Computed values

| Crystal | System | Theory | Remark | Result |
|---|---|---|---|---|
| the aqueous cleavage of the Mo-O bond of MoO2(OH)-OMoO2OH (a cluster model of MoO3) by water | 3 further explicit waters, in pure water, hydrolysis | ωB97M-V/C-PCM//B3LYP-D4 | this method missed its lab check; the metal has fewer neighbors than in many solids, so may react far more easily than its film; the metal may hold too few waters; ωB97M-V's barriers on metals are below measured ones; forms with a further bridge, which can be much lower, were left out | effective activation Gibbs energy at 25 °C (maximum rise above the lowest preceding minimum, reactants included) 43.3 kJ mol⁻¹; common logarithm of the transition-state theory (TST) rate per bond per second in pure water at 25 °C 5.2 |
| bond-breaking attack by aqueous HF, with H3O⁺ present, on the Zr–O bond of the Zr-silicate model cluster ZrF3–OSi(OH)3 | 1 M pre-complexed etchant, +3 explicit H2O, new metal-ligand bond forms first | PBE0-D3(BJ)/SMD//B3LYP-D4 | this method missed its lab check; the metal has fewer neighbors than in many solids, so may react far more easily than its film; the metal may hold too few waters; ωB97M-V's barriers on metals are below measured ones; forms with a further bridge, which can be much lower, were left out | effective activation Gibbs energy at 25 °C (maximum rise above the lowest preceding minimum, reactants included) 37.4 kJ mol⁻¹; log10 of the pseudo-first-order Eyring rate constant per bond in s⁻¹ at 25 °C and 1 mol/L preassociated etchant 6.2 |
| Si–O scission (cluster: Si(CH3)2(OH)-OSiH3, model for: low-k SiCOH, etchant: aq. H3PO4 with H3O⁺) | 1 M pre-complexed etchant, +3 explicit H2O, direct reaction, no adduct formed | ωB97M-V/C-PCM//B3LYP-D4 | this method missed its lab check | effective activation Gibbs energy at 25 °C (maximum rise above the lowest preceding minimum, reactants included) 88.5 kJ mol⁻¹; log10 of the pseudo-first-order Eyring rate constant per bond in s⁻¹ at 25 °C and 1 mol/L preassociated etchant -2.7 |
| breaking of the Ge-O bond in a cluster model of GeO2, Ge(OH)3-OGe(OH)3, on reaction with H3PO4 in the aqueous phase | microsolvated by 4 extra waters, 1 mol/L etchant, associative route | PBE0-D3(BJ)/SMD//B3LYP-D4 | this method missed its lab check | effective activation Gibbs energy at 25 °C (maximum rise above the lowest preceding minimum, reactants included) 29.8 kJ mol⁻¹; log10 of the Eyring rate constant per bond (s⁻¹) at 25 °C and 1 M etchant 7.6 |
| aqueous cleavage of the Si-O bond of Si-OH at a corner of the cage Si4O6, whose other corners bear H (a cluster model of SiO2) by HF | microsolvated by 3 extra waters, 1 mol/L etchant, associative route | LC-ωPBE-D3(BJ)/SMD//B3LYP-D4 | this method missed its lab check | effective activation Gibbs energy at 25 °C (maximum rise above the lowest preceding minimum, reactants included) 46.4 kJ mol⁻¹; log10 of the Eyring rate constant per bond (s⁻¹) at 25 °C and 1 M etchant 4.7 |
| oxidation of the Ge–Si bond in the SiGe cluster model GeH(OH)2-SiH3 by H2O2 in aqueous solution | 3 further explicit waters, etchant at 1 mol/L, a second alternative to the lowest path found, multistep oxidation | ωB97M-V/SMD//B3LYP-D4 | this method missed its lab check; rough, as a constrained structure stands in for a saddle; ωB97M-V's barriers for Ge and SiGe are far above those from measured etch rates | effective activation Gibbs energy at 25 °C (maximum rise above the lowest preceding minimum, reactants included) 87.9 kJ mol⁻¹ |
| HF/H3PO4-driven aqueous cleavage of the Si-O bond in the SiO_xN_y model cluster Si(NH2)(OH)2-OSiH3 | 3 more waters included explicitly, 1 mol dm⁻³ etchant with its components already associated, proceeds associatively | LC-ωPBE-D3(BJ)/SMD//B3LYP-D4 | this method missed its lab check; probably overstates the barrier, as another protonated group would leave first | effective activation Gibbs energy at 25 °C (maximum rise above the lowest preceding minimum, reactants and off-path minima included) 65.9 kJ mol⁻¹; log10 of the pseudo-first-order Eyring rate constant per bond in s⁻¹ at 25 °C and 1 mol/L preassociated etchant 1.3 |
| hydrolysis of the Si-H bond of Si(GeH3)3-H (a cluster model of SiGe) by water assisted by H3PO4 in aqueous solution | explicit solvation by 3 extra waters, 1 molar etchant, direct channel, not via an adduct | PBE0-D3(BJ)/SMD//B3LYP-D4 | this method missed its lab check | effective activation Gibbs energy at 25 °C (maximum rise above the lowest preceding minimum, reactants included) 140.0 kJ mol⁻¹; log10 of the Eyring rate constant per bond (s⁻¹) at 25 °C and 1 M etchant -11.7 |